crystal, space group, system, functional, result
PbCd₂SeTe₂, "P3m1, #156", under 2 GPa, GGA-PBEsol, m_h* (harmonic average over directions) 0.305 m₀
ordered BeCdSe₁.₅Te₀.₅, "C2, #5", -, r²SCAN, "m_h* (harmonic average over directions) 0.307 m₀; arithmetic mean of the Voigt and Reuss shear moduli 28.06 GPa; polycrystalline Young's modulus (Hill) 72.82 GPa; VRH Poisson's ratio 0.298; speed of sound (longitudinal, polycrystalline) 4.274 km s⁻¹"